Simulation summary

Crystal  Symmetry  Functional  Result
Tl2BaSnSe4  I-42m  r2SCAN+rVV10  electron mass (in the ab plane) 0.74 m_e; electron mass (along c) 0.67 m_e
CCsN3O6  P21/c  r2SCAN  electron mass (along b) 11 m_e; electron mass (at 12° from a) 16 m_e
Bi4HoPaSr2  P2/m  r2SCAN+rVV10  electron mass (along b) 1.9 m_e; electron mass (at 4° from [101]) 2.4 m_e; electron mass (at 6° from [10−1]) 12 m_e
Na2NiCl5  P21/m  r2SCAN+U+rVV10  electron mass (along b) 1.1 m_e; electron mass (along [101]) 5.3 m_e